Fe2CrCSn [No. 123], ε_[001] = -1.5%, uniaxial | r2SCAN | D(E) averaged from about 0.2 eV below to about 0.2 eV above E_F: 0.648 states/eV per atom | spin polarization P close to the Fermi level: -33.02 % | max. atomic spin moment m_s: 2.134 Bohr magnetons | strain energy: 2.472 meV per atom | uniaxial stress σ (positive in tension): -4.133 GPa
Sr2AuGe [No. 38], in the Sr2IrGe lattice | rev-vdW-DF2 | D(E) averaged from about 0.2 eV below to about 0.2 eV above E_F: 0.696 states/eV per atom | average Fermi velocity: 3.488 10⁵ m/s
Ti2SbP [P63/mmc], on the lattice of Zr2SbP | HSE06 | D(E) averaged from about 0.2 eV below to about 0.2 eV above E_F: 0.346 states/eV per atom
Nb3Mo [No. 71] | PBEsol | D(E) averaged from about 0.2 eV below to about 0.2 eV above E_F: 0.976 states/eV per atom | average Fermi velocity: 4.852 10⁵ m/s | Voigt–Reuss–Hill shear modulus: 47.80 GPa | E_Hill: 133.0 GPa | Poisson's ratio ν_H in the Hill approximation: 0.391 | v_L (polycrystal): 5.387 km s⁻¹
Ta3VRh4 [I4/mmm] | r2SCAN+rVV10 | D(E) averaged from about 0.2 eV below to about 0.2 eV above E_F: 0.842 states/eV per atom
palladium(II) selenide (PdSe) [No. 131] | r2SCAN | D(E) averaged from about 0.2 eV below to about 0.2 eV above E_F: 0.310 states/eV per atom | average Fermi velocity: 2.306 10⁵ m/s
TiCo2Pt [No. 123], (001)-plane biaxial strain: -2.25% | LDA (VWN) | D(E) averaged from about 0.2 eV below to about 0.2 eV above E_F: 0.966 states/eV per atom | average Fermi velocity: 2.357 10⁵ m/s | spin polarization P close to the Fermi level: -54.58 % | max. atomic spin moment m_s: 1.030 Bohr magnetons
FeRhSi2 [No. 123] | WC | D(E) averaged from about 0.2 eV below to about 0.2 eV above E_F: 0.611 states/eV per atom | average Fermi velocity: 3.374 10⁵ m/s | spin polarization P close to the Fermi level: 62.26 % | max. atomic spin moment m_s: 0.863 Bohr magnetons
IrPdCuAl [No. 216], +1% axial strain along [110] at fixed cross-section | LAK | D(E) averaged from about 0.2 eV below to about 0.2 eV above E_F: 0.358 states/eV per atom | average Fermi velocity: 5.773 10⁵ m/s
Mg6CuAl [Amm2] | r2SCAN (remark: doubtful) | D(E) averaged from about 0.2 eV below to about 0.2 eV above E_F: 0.281 states/eV per atom
La2Co2AlSi [No. 99] | N12 | D(E) averaged from about 0.2 eV below to about 0.2 eV above E_F: 0.705 states/eV per atom
Au5GaSb [P4/mmm] | r2SCAN | D(E) averaged from about 0.2 eV below to about 0.2 eV above E_F: 0.256 states/eV per atom
TiW5Si4 [P4/mmm] | HSE06 | D(E) averaged from about 0.2 eV below to about 0.2 eV above E_F: 0.567 states/eV per atom
HfFe4Pd [F-43m] | LDA | D(E) averaged from about 0.2 eV below to about 0.2 eV above E_F: 1.126 states/eV per atom | spin polarization P close to the Fermi level: -22.95 % | max. atomic spin moment m_s: 1.975 Bohr magnetons
Au3Al2 [No. 139] | PBEsol | D(E) averaged from about 0.2 eV below to about 0.2 eV above E_F: 0.259 states/eV per atom | direction-averaged ω_p: 6.628 eV | in-plane Drude plasma frequency: 7.512 eV | Drude plasma energy ħω_p along the c axis: 4.349 eV | direction-averaged resistivity scaling figure of merit (ρ_0λ): 12.58 10⁻¹⁶ Ω m² | in-plane ρλ product: 9.943 10⁻¹⁶ Ω m²
Y3SiC [No. 221], in the Sc3SiC lattice | WC | D(E) averaged from about 0.2 eV below to about 0.2 eV above E_F: 0.310 states/eV per atom
PtCu3 [No. 221], ε_[110] = +1%, uniaxial | PBEsol | D(E) averaged from about 0.2 eV below to about 0.2 eV above E_F: 0.490 states/eV per atom | average Fermi velocity: 5.530 10⁵ m/s | strain energy: 0.630 meV per atom | uniaxial stress σ (positive in tension): 1.678 GPa
CuSn3O4 [No. 25] | LDA | D(E) averaged from about 0.2 eV below to about 0.2 eV above E_F: 0.233 states/eV per atom
Fe5Ir [No. 12] | PBEsol | D(E) averaged from about 0.2 eV below to about 0.2 eV above E_F: 0.878 states/eV per atom | spin polarization P close to the Fermi level: 12.31 % | Voigt–Reuss–Hill shear modulus: 101.5 GPa | E_Hill: 262.4 GPa | max. atomic spin moment m_s: 2.533 Bohr magnetons | Poisson's ratio ν_H in the Hill approximation: 0.292
AgZnIn2 [No. 38] | r2SCAN+SOC | D(E) averaged from about 0.2 eV below to about 0.2 eV above E_F: 0.299 states/eV per atom | average Fermi velocity: 12.22 10⁵ m/s
4H-Ag [P63/mmc], +2% biaxial strain in the (0001) plane, other dimensions held | r2SCAN-L | D(E) averaged from about 0.2 eV below to about 0.2 eV above E_F: 0.284 states/eV per atom | average Fermi velocity: 13.64 10⁵ m/s | avg. in-plane stress (+ = tension): 3.655 GPa
Zr4InSiC2 [No. 187] | SCAN+rVV10 | D(E) averaged from about 0.2 eV below to about 0.2 eV above E_F: 0.338 states/eV per atom
HfFeNiSi2 [No. 119] | optPBE-vdW | D(E) averaged from about 0.2 eV below to about 0.2 eV above E_F: 0.605 states/eV per atom | Voigt–Reuss–Hill shear modulus: 93.41 GPa | E_Hill: 238.8 GPa | C11: 274.9 GPa | C12: 127.4 GPa | C13: 127.2 GPa
GaAlNAs [No. 115], in the GaAlNP lattice | PBEsol | D(E) averaged from about 0.2 eV below to about 0.2 eV above E_F: 0.154 states/eV per atom
SnPbGe4 [No. 44], +6.75% shear, axes [010] and [100] | PBEsol | D(E) averaged from about 0.2 eV below to about 0.2 eV above E_F: 0.191 states/eV per atom | strain energy: 6.818 meV per atom | shearing stress (τ): 1.161 GPa
TiMoCu [No. 129] | HSE06 | D(E) averaged from about 0.2 eV below to about 0.2 eV above E_F: 0.381 states/eV per atom
FeB-type manganese monoboride | LDA | D(E) averaged from about 0.2 eV below to about 0.2 eV above E_F: 0.428 states/eV per atom | spin polarization P close to the Fermi level: 28.41 % | max. atomic spin moment m_s: 2.060 Bohr magnetons
Ta2AgCu [P4mm] | TM (remark: doubtful: the cell isn't fully relaxed) | D(E) averaged from about 0.2 eV below to about 0.2 eV above E_F: 0.898 states/eV per atom | average Fermi velocity: 3.578 10⁵ m/s
Sc2AlP [No. 63] | mBEEF | D(E) averaged from about 0.2 eV below to about 0.2 eV above E_F: 0.363 states/eV per atom
PtLiZn [No. 107], in the PtAuZn lattice | r2SCAN-L | D(E) averaged from about 0.2 eV below to about 0.2 eV above E_F: 0.270 states/eV per atom | average Fermi velocity: 8.257 10⁵ m/s
Zr2InN [R-3m], on the lattice of Ti2InN | HSE06 | D(E) averaged from about 0.2 eV below to about 0.2 eV above E_F: 0.230 states/eV per atom | average Fermi velocity: 6.139 10⁵ m/s
Ge2Si3C3 [P3m1], +1.5% shear strain between [11-20] and [1-100] | r2SCAN | D(E) averaged from about 0.2 eV below to about 0.2 eV above E_F: 0.208 states/eV per atom | strain energy: 1.126 meV per atom | shearing stress (τ): 1.731 GPa